Calculated properties

Compound & Case & Functional & Remark & Result \\
\hline
bare Ru(0001) slab & reaction HfCl4 → HfCl3* + Cl* at a full inhibitor layer of butylsilane (bound by SiH3(nBu) → SiC4H10* + H2; 6.3 per nm²), less one molecule per cell,, 1.57 nm² cell & r2SCAN+rVV10 & not checked against measurements; the inhibitors move aside, over an unknown barrier; the reference layer relaxed to a lower form; the top may be a constrained point on the way into the layer & saddle-point energy relative to the isolated reactants 1.89 eV; increase in TS energy caused by the inhibitor, relative to the uninhibited surface, each at its best site 4.71 eV \\
amorphous SiO2 with 4.1 × 10¹⁴ F atoms/cm² & methoxo(methyl)bis(methylcyclopentadienyl)hafnium adsorbed, 1.45 nm² cell & transition-state theory on optB88-vdW//r2SCAN+rVV10 & not checked against measurements; one patch of a glass that a learned potential made; the adsorbed molecule has a nearly broken bond; the slab has a lower form & log10[k_des,mol (s⁻¹)] at 150 °C 11.0; log10[k_des,mol (s⁻¹)] at 250 °C 13.0 \\
bare TiN(100) & bis(ethylcyclopentadienyl)ruthenium adsorbed on a full inhibitor layer of methanesulfonic acid (bound by MeSO3H → CH3SO3* + ½ H2; 5.6 per nm²), 1.78 nm² cell, gas at 10 Pa & transition-state theory on r2SCAN+rVV10 & not checked against measurements; with estimated vibrations & base-10 logarithm of the equilibrium fractional coverage of the intact adsorbate at 250 °C, without reactions -8.7 \\
bare W(110) & reaction [C4H9S]* + Si(OH)(OtBu)3 → OH* + [C4H9S]Si(OtBu)3 (Si(OH)(OtBu)3 = tris(tert-butoxy)(hydroxy)silane) at a full inhibitor layer of butanethiol (bound by BuSH → C4H9S* + ½ H2; 6.1 per nm²), less one molecule per cell,, 1.48 nm² cell & optB88-vdW//r2SCAN+rVV10 & not checked against measurements; a surface atom is drawn up, over an unknown barrier; an inhibitor lifts off the surface, over an unknown barrier; from a constrained structure, not a true saddle; the reference layer relaxed to a lower form & saddle-point energy relative to the isolated reactants 7.89 eV; activation barrier relative to the adsorbed state 8.90 eV \\
a-HfO2 with a surface OH coverage of 6.7 per nm² & tris(methylcyclopentadienyl)yttrium adsorbed on a full inhibitor layer of (dimethylamino)trimethylsilane (bound by SiMe3(NMe2) + H* → SiC3H9* + C2H7N; 2.5 per nm²), 1.19 nm² cell & transition-state theory on ωB97M-V//r2SCAN+rVV10 & not checked against measurements; one patch of a glass that a learned potential made; with estimated vibrations & kB T² d ln k_des/dT for molecular desorption at 250 °C 0.96 eV; log10[k_des,mol (s⁻¹)] at 150 °C 6.7; log10[k_des,mol (s⁻¹)] at 250 °C 8.9; log10[k_des,mol (s⁻¹)] at 350 °C 10.4 \\
bare Cu(111) slab & reaction Ru(EtCp)2 → Ru(EtCp)* + EtCp* (Ru(EtCp)2 = bis(ethylcyclopentadienyl)ruthenium) at a full inhibitor layer of 1,2,4-triazole (bound by triazole → C2H2N3* + ½ H2; 5.4 per nm²), 1.48 nm² cell, gas at 10 Pa & transition-state theory on optB88-vdW//r2SCAN+rVV10 & not checked against measurements; a lower path may exist; from a constrained structure, not a true saddle; the final products' energy is unknown; the inhibitors move aside, over an unknown barrier; with estimated vibrations & log10 of the net rate per site in s⁻¹ at 150 °C, ignoring competing reactions -58.0; log10 of the net rate per site in s⁻¹ at 250 °C, ignoring competing reactions -47.0; log10 of the net rate per site in s⁻¹ at 350 °C, ignoring competing reactions -39.5 \\
amorphous MoO3 with an OH density of 4.1 nm⁻², as a model of native Mo oxide & bis(ethylcyclopentadienyl)ruthenium adsorbed on a full inhibitor layer of 3-hexyne (bound by hexyne + H* → C6H11*; 2.7 per nm²), 1.46 nm² cell, gas at 10 Pa & transition-state theory on rev-vdW-DF2//r2SCAN+rVV10 & not checked against measurements; one patch of a glass that a learned potential made; with estimated vibrations & base-10 logarithm of the equilibrium fractional coverage of the intact adsorbate at 250 °C, without reactions -9.5 \\